First-principles data

crystal; symmetry; system; functional; result
GaLi2Se4Tl; I-42m; +4.5% shear deformation between [001] and [110]; r²SCAN; "hole mass (harmonic mean over directions) 0.398 m_e; energy relative to the unstrained cell 2.922 meV/atom; shear stress 0.879 GPa"
In2Se5; Cc; -2% uniaxial strain along [100]; r2SCAN+D3(BJ); "hole mass (harmonic mean over directions) 1.148 m_e; energy relative to the unstrained cell 1.848 meV/atom; uniaxial stress, positive in tension -1.048 GPa"
Ni3In2Te2; C2/m; +1% biaxial strain in the (100) plane; r²SCAN; "density of states within about 0.2 eV of the Fermi level 0.470 states/eV per atom; energy relative to the unstrained cell 1.335 meV/atom; mean in-plane stress, positive in tension 1.153 GPa"
N2STi2; Cmc2_1; -; PBEsol+DMFT; calculated band gap 1.95 eV